Computed values

Crystal  Symmetry  Functional  Result
Nb2CSb MAX phase  -  DFT (PBEsol)  elastic stiffness coefficient c33 284.0 GPa; elastic stiffness coefficient c44 121.8 GPa; Poisson's ratio from the Hill-averaged bulk and shear moduli 0.308; speed of sound (longitudinal, polycrystalline) 5.942 km s⁻¹; polycrystalline shear wave velocity 3.132 km s⁻¹; Debye temperature from elastic constants 418.0 K
PdPt2Bi2  R-3m  DFT (PBEsol)  elastic stiffness coefficient c33 174.3 GPa; elastic stiffness coefficient c44 46.53 GPa; Poisson's ratio from the Hill-averaged bulk and shear moduli 0.393; speed of sound (longitudinal, polycrystalline) 3.391 km s⁻¹; polycrystalline shear wave velocity 1.423 km s⁻¹; Debye temperature from elastic constants 173.9 K
Ti2Si5C7  R3m  B3LYP  elastic stiffness coefficient c33 434.1 GPa; elastic stiffness coefficient c44 65.73 GPa; Poisson's ratio from the Hill-averaged bulk and shear moduli 0.260; speed of sound (longitudinal, polycrystalline) 10.16 km s⁻¹; polycrystalline shear wave velocity 5.785 km s⁻¹; Debye temperature from elastic constants 854.1 K
Ni3Au2Bi  P-6m2  DFT (PBEsol)  elastic stiffness coefficient c33 198.8 GPa; elastic stiffness coefficient c44 29.50 GPa; Poisson's ratio from the Hill-averaged bulk and shear moduli 0.363; speed of sound (longitudinal, polycrystalline) 3.839 km s⁻¹; polycrystalline shear wave velocity 1.781 km s⁻¹; Debye temperature from elastic constants 234.6 K
TaVSiC3  P3m1  hybrid DFT (HSE06)  elastic stiffness coefficient c33 412.9 GPa; elastic stiffness coefficient c44 55.45 GPa; Poisson's ratio from the Hill-averaged bulk and shear moduli 0.316; speed of sound (longitudinal, polycrystalline) 7.083 km s⁻¹; polycrystalline shear wave velocity 3.678 km s⁻¹; Debye temperature from elastic constants 538.4 K
LiAlSiSe4  I-4  DFT (PBEsol)  elastic stiffness coefficient c33 44.64 GPa; elastic stiffness coefficient c44 29.09 GPa; Poisson's ratio from the Hill-averaged bulk and shear moduli 0.260; speed of sound (longitudinal, polycrystalline) 3.701 km s⁻¹; polycrystalline shear wave velocity 2.107 km s⁻¹; Debye temperature from elastic constants 243.6 K
Pt4S2Se5Te  P3m1  rVV10  elastic stiffness coefficient c33 39.83 GPa; elastic stiffness coefficient c44 24.61 GPa; Poisson's ratio from the Hill-averaged bulk and shear moduli 0.264
Ge3S4Se2  P3m1  rVV10  elastic stiffness coefficient c33 35.31 GPa; elastic stiffness coefficient c44 8.52 GPa; Poisson's ratio from the Hill-averaged bulk and shear moduli 0.307
BeAg2I4  I-42m  DFT (PBEsol)  elastic stiffness coefficient c33 27.20 GPa; elastic stiffness coefficient c44 11.22 GPa; Poisson's ratio from the Hill-averaged bulk and shear moduli 0.326; speed of sound (longitudinal, polycrystalline) 2.289 km s⁻¹; polycrystalline shear wave velocity 1.163 km s⁻¹; Debye temperature from elastic constants 120.5 K
CsKSbF6  P3m1  hybrid DFT (HSE06)  elastic stiffness coefficient c33 18.58 GPa; elastic stiffness coefficient c44 7.35 GPa; Poisson's ratio from the Hill-averaged bulk and shear moduli 0.413; speed of sound (longitudinal, polycrystalline) 2.370 km s⁻¹; polycrystalline shear wave velocity 0.913 km s⁻¹; Debye temperature from elastic constants 116.0 K
Y2SiTe  I41/amd  DFT (PBEsol)  elastic stiffness coefficient c33 156.8 GPa; elastic stiffness coefficient c44 25.16 GPa; Poisson's ratio from the Hill-averaged bulk and shear moduli 0.252; speed of sound (longitudinal, polycrystalline) 4.798 km s⁻¹; polycrystalline shear wave velocity 2.762 km s⁻¹; Debye temperature from elastic constants 307.3 K
Mg2STe  R3m  DFT (PBEsol)  elastic stiffness coefficient c33 75.93 GPa; elastic stiffness coefficient c44 11.39 GPa; Poisson's ratio from the Hill-averaged bulk and shear moduli 0.353; speed of sound (longitudinal, polycrystalline) 4.488 km s⁻¹; polycrystalline shear wave velocity 2.139 km s⁻¹; Debye temperature from elastic constants 237.2 K